Simulation summary

According to hybrid DFT (HSE06), a (001)-oriented surface of intermetallic NbRh8 (space group I4/mmm, no. 139) (7.6 Å slab) has a work function of 4.86 eV.
At the DD-r2SCANH level, a neutral vacant O site (next to 1 Al and 1 Mo) in strontium aluminum molybdenum oxide (Sr3Al2MoO9) (space group P-3m1, no. 164) (45-site supercell) shows a computed maximum bandgap in the neighbourhood of the Fermi energy of 1.240 eV, a computed highest occupied to lowest unoccupied eigenvalue gap of 1.149 eV, a total spin moment m_s of the cell of 2 Bohr magnetons and a maximum local spin moment of 0.552 Bohr magnetons.
At the DFT (r2SCAN) level, intermetallic CaMgLa4Zn6 (space group I4/mmm, no. 139) shows a DOS within ~0.4 eV of E_F of 0.756 states/eV per atom and an energy relative to the composition-weighted average of CaLa2Zn3 and MgLa2Zn3 in their P4/mmm forms of -5.313 meV per atom.
According to DFT (r2SCAN), a Si substitutional on C in ZrTiCSe (space group P63mc, no. 186) (1/8 substitution) has a cell parameter a of 3.429 Å, a c of 12.13 Å, an average bond length at the dopant site (6 nearest neighbors) of 2.478 Å and a per-atom volume change ΔV/V_0 of 3.133 %.